{"compound": "ScW", "space_group": "P4/nmm", "system": "(100)-oriented surface, film thickness 11.2 Å", "method": "GGA-PBEsol", "surface energy γ [J m-2]": 2.4}
{"compound": "FeGa3Mg2", "space_group": "P6_3/mmc", "system": "(10-10)-oriented surface, film thickness 13.5 Å", "method": "DFT-LDA", "theoretical band gap [eV]": 0.0}
{"compound": "chalcopyrite magnesium silicon arsenide", "system": "Rh-on-Mg substitution (Rh_Mg), 1-in-16 replacement", "method": "r2SCAN meta-GGA", "a [angstrom]": 5.909, "cell parameter along the c axis [angstrom]": 10.64, "average of the 4 shortest interatomic distances from the doping site [angstrom]": 2.437, "relative variation of the volume per atom [%]": -0.740}
{"compound": "Hf5Te4", "space_group": "I4/m", "system": "Se-on-Te substitution (Se_Te), 1-in-12 replacement", "method": "HSE06 hybrid DFT", "density of states within about 0.4 eV of the Fermi energy [states/eV per atom]": 0.468}
{"compound": "antiperovskite rubidium auride oxide", "space_group": "Pm-3m", "system": "neutral Ar at an interstitial site (Ar_i), 40-atom supercell, referenced to the pure elements", "method": "rev-vdW-DF2", "remark": "doubtful: it includes the strain energy of another functional's geometry", "E_form [eV]": 0.7}
{"compound": "CaLa5", "space_group": "P4/mmm", "method": "GGA-PBEsol", "B0 [GPa]": 25}
{"compound": "Ti2AlC MAX phase", "space_group": "P63/mmc", "method": "MS1", "density of states within about 0.4 eV of the Fermi energy [states/eV per atom]": 0.366}
{"compound": "CdCu2GeTe4", "space_group": "I-42m", "system": "Re-on-Cd substitution (Re_Cd), 1-in-4 replacement", "method": "GGA-PBEsol", "remark": "doubtful: the moment doesn't fit the electron count, so bands are partly filled on this k-mesh", "net spin magnetic moment per cell [μ_B]": 0.554, "highest spin moment of any atom [μ_B]": 0.248}
{"compound": "Ba3LaO4", "space_group": "C2/m", "system": "(010)-oriented surface, film thickness 9.4 Å", "method": "r2SCAN+D3(BJ)-ATM", "surface energy γ [J m-2]": 1.0}
{"compound": "As4Cd2GeSn", "space_group": "I-4", "system": "neutral Cd vacancy (V_Cd) (site 1 of 2), 32-atom supercell, referenced to the pure elements", "method": "r2SCAN+D3(BJ)", "remark": "doubtful: it includes the strain energy of another functional's geometry", "E_form [eV]": 2.5}
{"compound": "RhCo", "space_group": "P-3m1", "system": "(11-20) surface, 7.8 Å film", "method": "HISS", "theoretical band gap [eV]": 0.0}
{"compound": "Ba2SeTe", "space_group": "Pmmn", "system": "(010)-oriented surface, film thickness 13.5 Å", "method": "HSE06 hybrid DFT", "theoretical smallest direct gap [eV]": 2.412}